Simulation summary

According to r2SCAN ΔSCF on r2SCAN+rVV10 geometries, a surface O atom (bonded to Si, and to W of the adsorbate; 0.4 Å below the adsorbate-free surface's top heavy atom) beside the adsorbed product of the step O-H* + WCl5 → O-WCl4* + HCl on silanol-terminated SiO2 (α-cristobalite, (101) face) with 4.9 single ≡Si–OH sites per nm² (surface concentration Γ = 0.61 nm⁻²) (remark: its lab check passed, but had no case like this; the product may have lower forms) has a binding energy E_b of the oxygen 1s level with respect to the vacuum level of the surface without adsorbates (calibrated to one measured line) of 538.72 eV, an O 1s core-level shift with respect to the substrate line of 0.74 eV, an initial-state O 1s chemical shift referenced to the substrate signal of 1.85 eV and an O 1s XPS shift due to final-state effects, measured from the substrate's own peak of -1.11 eV.